According to DFT-r2SCAN, LaScMgZn in P4mm has a nearest-neighbour bond length d(Sc–Zn) of 2.84 Å, a nearest-neighbour bond length d(Sc–Mg) of 3.15 Å and a nearest-neighbour bond length d(La–Zn) of 3.29 Å.
According to DFT-r2SCAN, MoTa4S8 in P63/mmc, no. 194 has a Mo-site V_zz of -2.37 ×10²¹ V/m², an EFG asymmetry parameter η at the Mo site of 0.13, a magnitude of the Mo quadrupole coupling constant of 1.26 MHz and a highest zero-field quadrupole resonance frequency of the Mo nuclei of 0.376 MHz.
According to DFT-r2SCAN, ScHf5N5 in C2/m has a Sc-site V_zz of -0.84 ×10²¹ V/m², an EFG asymmetry parameter η at the Sc site of 0.37, a magnitude of the Sc quadrupole coupling constant of 4.47 MHz and a highest zero-field quadrupole resonance frequency of the Sc nuclei of 0.944 MHz.
According to DFT-r2SCAN, Y6Ge3AsS2 in C2/m, no. 12 has a band center ε_4s − E_F of occupied As states of -10.49 eV, an As 4p orbital occupancy per atom of 3.9, a band center ε_4p − E_F of occupied As states of -2.37 eV, a S 3p orbital occupancy per atom of 4.7 and a band center ε_3p − E_F of occupied S states of -4.28 eV.
According to DFT-r2SCAN, Zn2ScLa in P4/mmm, no. 123 has an average La Bader charge of 1.06 e, an average Sc Bader charge of 1.44 e and an average Zn Bader charge of -1.25 e.
At the DFT-r2SCAN level, Mn5B6 in Cmmm, no. 65 (remark: metallic, and in good metals electrons carry most of the heat) shows a ratio of bulk to shear moduli (K/G) of 1.29, a longitudinal sound velocity of 8.94 km/s, a v_t of 5.51 km/s, a Debye sound velocity v_D of 6.08 km/s, a θ_Debye of 897 K and a minimum lattice thermal conductivity κ_min of 2.7 W m⁻¹ K⁻¹.
According to DFT-r2SCAN, NpAcSrN4 in I4mm, no. 107 has a ΔH_f of -1.26 eV/atom.
According to DFT-r2SCAN, Os3Sc2Pa in P-3m1, no. 164 has a D(E_F) of 0.29 per eV per atom.
According to r2SCAN+rVV10, AgTaS3 in P21/m has a distance to the convex hull of 54 meV atom⁻¹, a cohesive energy per atom of 4.91 eV/atom, a volumetric mass density of 6.61 g/cc and a spin-orbit-corrected formation energy per atom of -0.757 eV/atom. Experiment gives AgTaS3 (phase not stated) a density of 6.82 g/cm³ (orthorhombic, layered).
According to DFT-HSE06, UAcCe2O8 in Pmmm, no. 47 has a theoretical band gap E_g of 2.12 eV.
At the DFT-r2SCAN level, recoil-free γ-ray resonance absorption by tin-119 in Sn2Ni3La in P-62m, no. 189 shows a mean IS (vs. CaSnO3 or SnO2) of 1.62 mm/s.
According to r2SCAN+SOC, MgC2S2O6F6 in R-3, no. 148 has a r2SCAN gap with SOC of 7.77 eV.
According to DFT-r2SCAN, PdNaF6 in R-3, no. 148 has a volume per atom of 13.6 Å³ per atom.
At the DFT-r2SCAN level, Al7Mg2Ba3 in R-3m, no. 166 shows a theoretical band gap E_g of 0.00 eV.
At the DFT-r2SCAN level, ZnPtVTi in F-43m, no. 216 shows a real part of the dielectric function at 633 nm of 22 and an imaginary relative permittivity (2nk) at 633 nm of 42.
According to DFT-r2SCAN, Li2PuZr2S6 in C2/m has a volume per atom of 20.9 Å³ per atom.
According to DFT-r2SCAN, Ir2CeSi in I41/amd, no. 141 has a real part of the dielectric function at 633 nm of 8.6 and an imaginary relative permittivity (2nk) at 633 nm of 26.
According to DFT-r2SCAN, Sn3AgLa5 in P63/mcm, no. 193 has a net magnetization of 0.080 T and a spin polarisation P(E_F) of 82 %.
According to DFT-r2SCAN, InCu2Y5 in I4/mcm, no. 140 has an Y 4d orbital occupancy per atom of 2.1, a band center ε_4d − E_F of occupied Y states of -1.44 eV, a Cu 3d orbital occupancy per atom of 9.7, a band center ε_3d − E_F of occupied Cu states of -3.29 eV, an In 5s orbital occupancy per atom of 1.2 and a band center ε_5s − E_F of occupied In states of -5.69 eV.
At the DFT-HSE06 level, V2Ca3Si4O14 in C2/c, no. 15 shows a theoretical band gap E_g of 3.15 eV.
At the r2SCAN+rVV10 level, KBr2F in P4/mmm shows an ab-plane effective electron mass of 2.3 m₀ and a m_e* along c of 0.16 m₀.
At the DFT-r2SCAN level, AlMg2LiS4 in Pmn21, no. 31 shows a c-axis hole effective mass of 1.3 m₀, a m_h* along b of 2.8 m₀ and a hole effective mass along [100] of 3.5 m₀.
At the r2SCAN+U level, Ag2MnO6P in C2/m, no. 12 shows a d ln μ/d ln V of the magnetic moment μ of 0.55 and a bulk modulus of 68.9 GPa.
At the DFT-r2SCAN level, Au2Pd3Mg in Cmmm, no. 65 shows an average Mg Bader charge of 1.63 e, an average Pd Bader charge of -0.28 e and an average Au Bader charge of -0.39 e.